Calculated properties

Crystal & Case & Method & Remark & Result \\
\hline
layered hexagonal (held flat) AlN with Mg on 8.33% of the cation sites and Sn on 8.33% of the cation sites & stress-free, one quasi-random Al40Mg4Sn4N48 cell & r2SCAN+rVV10 & not checked against measurements & lattice parameter a 3.339 Å; c-axis length 4.244 Å \\
8-formula-unit perovskite BaZrO3 cell containing 1 Ca in place of Zr and 1 vacant O site & lowest arrangement found, stress-free, space group Pm, pseudocubic axes a ≤ b ≤ c & PBEsol & not checked against measurements & lattice parameter a 4.179 Å; unit cell parameter b 4.191 Å; cell length c 4.209 Å; volume per formula unit 73.71 Å3; average bond angle at anions shared by neighboring octahedra 168.7 °; max. cell-angle deviation from 90° 0.2 ° \\
anatase TiO2 with 1 La for Ti and 1 interstitial Li in 16 formula units & lowest arrangement found, stress-free, space group P1, the ideal anatase cell's axes a ≤ b & r2SCAN+rVV10 & not checked against measurements & lattice parameter a 3.801 Å; unit cell parameter b 3.826 Å; cell length c 9.889 Å; volume per formula unit 35.95 Å3; max. cell-angle deviation from 90° 0.2 ° \\
Mg-W codoped zincblende AlN with 37.5% and 12.5% of the cations replaced, respectively & stress-free, one quasi-random Al24Mg18W6N48 cell & PBEsol & not checked against measurements & lattice parameter a 4.550 Å \\
rock-salt MgO:(Sc,N) with 1 Sc_Mg and 1 N_O in 16 formula units & lowest arrangement found, stress-free, space group I4mm, pseudocubic axes a ≤ b ≤ c & LDA & not checked against measurements & lattice parameter a 4.189 Å; unit cell parameter b 4.189 Å; cell length c 4.193 Å; volume per formula unit 18.40 Å3 \\
zinc blende GaN doped with 25% Nd on the cation sites & stress-free, one quasi-random Ga36Nd12N48 cell & LDA & not checked against measurements & lattice parameter a 4.678 Å \\
perovskite CaTiO3 with 1 Ca replaced by Na and 1 Ti by Ta in a supercell of 8 formula units & one quasi-random cell, stress-free, space group P1, pseudocubic axes a ≤ b ≤ c & PBEsol & not checked against measurements & lattice parameter a 3.809 Å; unit cell parameter b 3.815 Å; cell length c 3.829 Å; volume per formula unit 55.65 Å3 \\
calcium and silicon co-doped GaN, hexagonal BN-like polymorph with planarity enforced, 8.33% and 8.33% of cation sites respectively & clamped to the wurtzite phase's (0001) plane at -2% biaxial strain, one quasi-random Ga40Ca4Si4N48 cell & LDA & not checked against measurements & lattice parameter a 3.113 Å; c-axis length 5.471 Å \\